First-principles data

Calculations on In4(P2S6)3 (space group P21/c, #14) (temperature: 900, bands: hse06, doping: 19) with Boltzmann transport with scattering in proportion to the density of states (r2SCAN's bands fitted to HSE06's, with spin-orbit coupling) yield a Seebeck coefficient with 10¹⁹ electrons per cm³ at 900 K, with scattering in proportion to the density of states of -289 μV/K and a Seebeck coefficient with 10¹⁹ holes per cm³ at 900 K, with scattering in proportion to the density of states of 456 μV/K.
With Boltzmann transport with scattering in proportion to the density of states (r2SCAN's bands fitted to HSE06's, with spin-orbit coupling), we obtain for In7AlAs8 (space group F-43m, #216) (temperature: 900, bands: hse06, doping: 19) a Seebeck coefficient with 10¹⁹ electrons per cm³ at 900 K, with scattering in proportion to the density of states of -43 μV/K and a Seebeck coefficient with 10¹⁹ holes per cm³ at 900 K, with scattering in proportion to the density of states of 134 μV/K.
Calculations on Cu2Al2SeS3 (space group C2, #5) (temperature: 900, bands: hse06, doping: 19) with Boltzmann transport with scattering in proportion to the density of states (r2SCAN's bands fitted to HSE06's, with spin-orbit coupling) yield a Seebeck coefficient with 10¹⁹ electrons per cm³ at 900 K, with scattering in proportion to the density of states of -231 μV/K and a Seebeck coefficient with 10¹⁹ holes per cm³ at 900 K, with scattering in proportion to the density of states of 436 μV/K.